Calculated properties

With PBEsol ΔSCF on r2SCAN+rVV10 geometries, we obtain for a C atom (in a molecule with no bond to the surface; bonded to 3 H and C; one of 4 alike) of intact adsorbed Si(OEt)4 on hydroxylated α-Al$_2$O$_3$(0001) slab carrying 15.3 bridging OH groups per square nanometer of surface (coverage 0.73 per nm²) (remark: not checked against measurements) a core-level C 1s binding-energy shift (relative to C bonded to 3 H and C in gaseous Si(OEt)4) of -0.85 eV.

Calculations on Ti on the Si site complexed with Cl on the C site (TiSi–ClC) in 4H-silicon carbide (4H polytype, charge 0, spin 1/2, on the quasi-cubic site of C and the quasi-cubic site of Si, about Cs symmetry, nucleus: Si with 3 C at 1.82 to 1.84 Å and 1 Cl at 2.24 Å, 3.84 Å from the atom with the most spin, mean of 2 alike) with HSE06 (remark: the ground state is unsure) yield a net spin on the atom (in its Voronoi cell) of 0.009 electrons, a net s spin on the atom (in its PAW sphere) of 0.001 electrons, a net p spin on the atom (in its PAW sphere) of 0.003 electrons and a net d spin on the atom (in its PAW sphere) of 0.001 electrons.

Calculations on interstitial B in MgZn7Se8 in F-43m (an ordered alloy) with HSE06 (remark: a lower state may be missing; the guest may have taken a host atom's site; this method missed its lab check) yield a highest stable charge of 3 e.

With HISS, we obtain for an O vacancy defect complexed with W on the Hf site (VO–WHf) in monoclinic hafnium oxide (on the O site with 3 Hf neighbours at a mean 2.08 Å, net spin 2 μB at charge +2 and 1 μB at charge +1, in a metastable form at charge +2 and +1) (remark: this method missed its lab check) a transition level above valence band (+2/+1) of 4.04 eV and a transition level below conduction band (+2/+1) of 2.54 eV.